First-principles data

| Crystal | Symmetry | Case | Theory | Calculated maximum gap around the Fermi energy [eV] | Calculated highest occupied to lowest unoccupied eigenvalue gap [eV] |
|---|---|---|---|---|---|
| tetragonal TiV<sub>2</sub>MoO<sub>10</sub> | P4 | neutral O vacancy defect (Va<sub>O</sub>) (next to 1 Mo), 28-atom cell | r2SCAN+rVV10 | 0.735 | 0.436 |